D022-TiGa$_3$ by PBEsol => theoretical E$_{gap}$ 0.00 eV; vs experimental value: band gap = 0 eV (tetragonal, a metal, no gap)
B$_3$N$_2$As [I$\bar{4}$m2, no. 119], under uniaxial strain of -3% in the [100] direction by r²SCAN+rVV10 => theoretical E$_{gap}$ 0.32 eV
β-Sn [I4$_1$/amd, no. 141], (001) in-plane biaxial strain of -0.8% by revPBE => theoretical E$_{gap}$ 0.00 eV; vs experimental value: unstrained Sn (I41/amd): band gap = 0 eV (a metal, no gap)
strontiofluorite (SrF$_2$) by HSE06+D3(BJ) => theoretical E$_{gap}$ 9.14 eV